Crystal; Symmetry; Case; Functional; Workfunction [eV]
GaVC2(11-20) surface; P3m1; 6.7 Å film; GGA-PBEsol; 4.2
TiNbSi4(110) surface; F222; 6.3 Å film; GGA-PBE; 4.2
HfZrTaSe6; Cm; sheet, 1 layer; PBE+D3(BJ); 4.9
CuSe2; Pa-3; (001) surface, 12.0 Å film; DFT-LDA; 5.2
HfZrNbN3(11-20) surface; P3m1; 9.5 Å film; r2SCAN meta-GGA; 3.1
CsCl-type CoAl(110) surface; -; 4.0 Å film; GGA-PBE; 4.7
Nb2CN(11-20) surface; R-3m; 4.7 Å film; GGA-PBE; 4.0
CuAu-type NaBi(110) surface; -; 7.3 Å film; GGA-PBE; 3.8
MoRu(11-20) surface; P-6m2; 6.9 Å film; GGA-PBE; 4.2
CoNiAl5(010) surface; Cm; 7.0 Å film; r2SCAN meta-GGA; 4.3
Li; -; (110) film, about 7 Å thick, with Ca for the outermost Li; GGA-PBEsol; 3.6
Ru2ZnGe(110) surface; P4/mmm; 4.2 Å film; r2SCAN meta-GGA; 4.7